{"formula": "BaSr₄O₅", "sg": "#12", "xc": "r²SCAN+rVV10", "net magnetic moment [μB per atom]": 0.00}
{"formula": "Li₁₇Zn₁₅N₁₆", "sg": "#217", "xc": "r²SCAN", "volume [Å³ per atom]": 9.5}